| compound | symmetry | case | functional | remark | result |
|---|---|---|---|---|---|
| silicon carbide (SiC) | P6₃mc | Li interstitial at the Si-core 90° basal Shockley partial dislocation, 4H polytype, Burgers vector 1/3⟨1-100⟩, line along ⟨11-20⟩, glide plane (0001), core structure: glide set, with the single-period reconstruction, one defect per 12.3 Å of line | HSE06 on r²SCAN geometries | not checked against measurements | thermodynamically stable defect charge state at the core, midgap Fermi level 1 e; thermodynamically stable defect charge state in bulk, midgap Fermi level 1 e; charge transition level ε(+1/0) at the dislocation core, relative to the bulk VBM 2.46 eV |
| Ir atom inserted into amorphous GeSe | - | ε_F = E_g/2, referenced to the VBM | DD-PBE0 on r²SCAN geometries | not checked against measurements; a learned potential made the glass | minimum-energy charge state q 1 e |
| an extra Rh atom in hydrogenated amorphous carbon (a-C:H) with 36% H | - | Fermi level at mid-gap | r²SCAN | not checked against measurements; the glass is a bond-switching model | minimum-energy charge state q 0.00 e |
| extra Zn atom in borophosphosilicate glass at a 3:2:14 ratio of B to P to Si | - | ε_F = E_g/2, referenced to the VBM | DD-PBE0 on r²SCAN geometries | not checked against measurements; the glass is a bond-switching model; no lower charge was tried | minimum-energy charge state q 2 e |
| boron arsenide (BAs) | F4̄3m | Au_B substitutional defect at a 90° Shockley partial with As core, Burgers vector 1/6⟨112⟩, line along ⟨110⟩, glide plane (111), core structure: glide set, with the double-period reconstruction, one defect per 13.5 Å of line | HSE06 on r²SCAN geometries | not checked against measurements | thermodynamically stable defect charge state at the core, E_F at 46% of the band gap above the VBM -2 e; equilibrium charge state q in the bulk for E_F = E_VBM + 46% of E_g -1 e; Fermi level above the bulk VBM at which the defect in the bulk changes between charge states +1 and 0 0.21 eV; Fermi level above the bulk VBM at which the defect in the bulk changes between charge states 0 and -1 0.70 eV; Fermi level above the bulk VBM at which the defect in the bulk changes between charge states -1 and -2 1.36 eV |
| Ni atom inserted into amorphous Hf₂Si₂O₅N₂ | - | ε_F = E_g/2, referenced to the VBM | DD-PBE0 on r²SCAN geometries | not checked against measurements; a learned potential made the glass | minimum-energy charge state q 2 e |
| Ru atom inserted into amorphous MgAl₂O₄ | - | ε_F = E_g/2, referenced to the VBM | DD-PBE0 on r²SCAN geometries | not checked against measurements; a learned potential made the glass | minimum-energy charge state q 2 e |
| interstitial Ti in a-SiCN:H with 21 at.% H | - | ε_F = E_g/2, referenced to the VBM | r²SCAN | not checked against measurements; the glass is a bond-switching model; no lower charge was tried; the guest binds to a flaw of the glass in some cells | minimum-energy charge state q 0.00 e |